Simulation summary

Within PBEsol, ordered BeGeP$_{0.5}$As$_{1.5}$ in C2 is found to have a shear modulus (VRH average) of 56.29 GPa, an E$_{VRH}$ of 136.4 GPa and a ν$_{VRH}$ of 0.211.

Within SevenNet-l3i5+D3(BJ) (machine-learned potential), wolframite-type gallium tantalate in P2/c is found to have a shear modulus (VRH average) of 76.40 GPa, an E$_{VRH}$ of 203.2 GPa and a ν$_{VRH}$ of 0.330.

Within PET-OMat-S+D3(BJ) (machine-learned potential), ordered Hf$_{0.2}$Zr$_{0.8}$Se$_2$ in C2/m is found to have a shear modulus (VRH average) of 29.05 GPa, an E$_{VRH}$ of 70.52 GPa and a ν$_{VRH}$ of 0.214.

CrTi$_2$MoN$_4$ in P3m1 was studied in MACE-MPA-0 (machine-learned potential), where its shear modulus (VRH average) equals 156.6 GPa, its E$_{VRH}$ equals 405.6 GPa, its c$_{11}$ equals 551.0 GPa, its c$_{12}$ equals 189.8 GPa, its c$_{13}$ equals 212.6 GPa and its c$_{33}$ equals 644.2 GPa.

Hg2PoTe in P4/mmm was studied in PET-MAD-S 1.6 (machine-learned potential), where its shear modulus (VRH average) equals 17.44 GPa, its E$_{VRH}$ equals 46.84 GPa, its mixing energy relative to HgPo and HgTe in the Fm$\bar{3}$m structure equals 3.518 meV/atom, its ν$_{VRH}$ equals 0.343, its longitudinal sound velocity v$_l$ (polycrystalline) equals 2.644 km/s and its S-wave velocity of the polycrystalline material equals 1.293 km/s.

Within PET-OMat-S (machine-learned potential), La$_3$GeS$_2$ in P$\bar{3}$m1 is found to have a shear modulus (VRH average) of 33.32 GPa, an E$_{VRH}$ of 85.54 GPa, a c$_{11}$ of 107.0 GPa, a c$_{12}$ of 38.26 GPa, a c$_{13}$ of 52.02 GPa and a c$_{33}$ of 93.99 GPa.

Within MACE-MPA-0 (machine-learned potential), Pd4Te in P-421c is found to have a shear modulus (VRH average) of 26.66 GPa, an E$_{VRH}$ of 74.77 GPa, a c$_{11}$ of 161.9 GPa, a c$_{12}$ of 114.2 GPa, a c$_{13}$ of 115.4 GPa and a c$_{33}$ of 139.3 GPa.

alpha-tungsten was studied in EAM (force field), where its shear modulus (VRH average) equals 158.5 GPa, its E$_{VRH}$ equals 405.9 GPa, its c$_{11}$ equals 514.8 GPa, its c$_{12}$ equals 204.8 GPa, its c$_{44}$ equals 160.9 GPa and its ν$_{VRH}$ equals 0.280. Experiment gives it a shear modulus of 148 GPa (drawn), a Young's modulus of 411 GPa (isotropic), a C11 of 501 GPa (cubic, single crystal, 293 K), a C12 of 204.37 GPa (cubic, single crystal, 297 K), a C44 of 160 GPa (bcc) and a Poisson's ratio of 0.28 (wire).

Within PET-OMat-S (machine-learned potential), Mg3RuRh2Sn3 in P-62m is found to have a shear modulus (VRH average) of 41.55 GPa, an E$_{VRH}$ of 109.6 GPa, a c$_{11}$ of 174.7 GPa, a c$_{12}$ of 102.2 GPa, a c$_{13}$ of 66.58 GPa and a c$_{33}$ of 119.7 GPa.

TiAu9 in C2/m was studied in MACE-MPA-0 (machine-learned potential), where its shear modulus (VRH average) equals 24.06 GPa, its E$_{VRH}$ equals 68.06 GPa, its ν$_{VRH}$ equals 0.415, its longitudinal sound velocity v$_l$ (polycrystalline) equals 3.119 km/s, its S-wave velocity of the polycrystalline material equals 1.191 km/s and its Θ$_D$ (elastic) equals 154.0 K.

Within EAM (force field), ordered Zr$_{0.25}$Ti$_{0.75}$PtPd$_2$ in I4/mmm is found to have a shear modulus (VRH average) of 34.74 GPa, an E$_{VRH}$ of 97.80 GPa, a highest Γ-point phonon frequency of the simulation cell of 242.9 cm-1, a mixing energy relative to ZrPtPd$_2$ and TiPtPd$_2$ in the P4/mmm structure of -8.248 meV/atom, a ν$_{VRH}$ of 0.407 and a longitudinal sound velocity v$_l$ (polycrystalline) of 4.275 km/s.

Ir$_2$Ni$_{12}$CuAg in Cmmm was studied in MACE-MPA-0 (machine-learned potential), where its shear modulus (VRH average) equals 85.92 GPa, its E$_{VRH}$ equals 226.3 GPa, its highest Γ-point phonon frequency of the simulation cell equals 265.8 cm-1, its mixing energy relative to IrNi$_6$Cu and IrNi$_6$Ag in the Fmmm structure equals 3.772 meV/atom, its ν$_{VRH}$ equals 0.317 and its longitudinal sound velocity v$_l$ (polycrystalline) equals 5.409 km/s.

Within PET-OMAD-S (machine-learned potential), Al$_5$InP$_2$As$_3$Sb in Pmm2 is found to have a shear modulus (VRH average) of 33.31 GPa, an E$_{VRH}$ of 85.52 GPa, a highest Γ-point phonon frequency of the simulation cell of 421.3 cm-1, a mixing energy relative to In$_6$P$_2$As$_3$Sb and Al$_6$P$_2$As$_3$Sb in the Pmm2 structure of 9.736 meV/atom, a ν$_{VRH}$ of 0.284 and an estimated Vickers hardness (empirical correlation) of 5.030 GPa.

In$_3$Se$_4$ in C2/m was studied in PET-OMat-S (machine-learned potential), where its shear modulus (VRH average) equals 15.36 GPa, its E$_{VRH}$ equals 40.40 GPa, its ν$_{VRH}$ equals 0.315, its longitudinal sound velocity v$_l$ (polycrystalline) equals 3.145 km/s, its S-wave velocity of the polycrystalline material equals 1.635 km/s and its Θ$_D$ (elastic) equals 181.0 K.

Within HSE06, TiPd2Zn in I4/mmm is found to have a shear modulus (VRH average) of 64.08 GPa, an E$_{VRH}$ of 170.5 GPa, a c$_{11}$ of 202.7 GPa, a c$_{12}$ of 152.9 GPa, a c$_{13}$ of 138.3 GPa and a c$_{33}$ of 247.7 GPa.

Within MACE-MPA-0 (machine-learned potential), NbW$_4$Si$_{10}$ in I4/mmm is found to have a shear modulus (VRH average) of 183.2 GPa, an E$_{VRH}$ of 453.4 GPa, a c$_{11}$ of 481.1 GPa, a c$_{12}$ of 197.3 GPa, a c$_{13}$ of 156.2 GPa and a c$_{33}$ of 614.1 GPa.